CaBiZnO2(PO4) [Pnma] / r2SCAN / volume: 13.4 Å³ per atom
rhombohedral Sc29S35 (scandium sulfide) [No. 148] / r2SCAN+rVV10 / magnetic moment: 0.00 μB per atom
SrRhGaGe [Pnma], no spin / r2SCAN / volume: 21.1 Å³ per atom
cubic In3Ga3Al2As8 (indium gallium aluminum arsenide) [No. 217] / r2SCAN+rVV10 / mean surface energy of the equilibrium shape: 0.80 J/m² / share of the equilibrium shape on its main form of face: 100 % / flatness of the equilibrium shape: 1 / elongation of the equilibrium shape: 1 / sphericity of the equilibrium shape: 0.90 / formation energy of a 5 nm particle: -0.276 eV per atom
orthorhombic CsZnAmS3 (cesium zinc americium sulfide) [No. 63] / r2SCAN (remark: the magnetic order is undecided) / magnetic moment: 1.00 μB per atom
tetragonal Ba-Sc-Ru compound BaSc5Ru4 [No. 129] / PBEsol / surface energy of the lowest termination of the easiest face: 0.33 J/m² / work function of the lowest termination of the easiest face: 2.46 eV
tetragonal Bi2Mg4Al8Te13 (bismuth magnesium aluminum telluride) [No. 82] / r2SCAN+rVV10 / volume: 32.2 Å³ per atom
rhombohedral GaSnO2 (gallium tin oxide) [No. 166] / r2SCAN (remark: with most of the surface rearranged) / elongation of the equilibrium shape: 1 / flatness of the equilibrium shape: 1.15 / share of the equilibrium shape on its main form of face: 65 % / mean surface energy of the equilibrium shape: 0.45 J/m² / formation energy of a 5 nm particle: -1.472 eV per atom / sphericity of the equilibrium shape: 0.88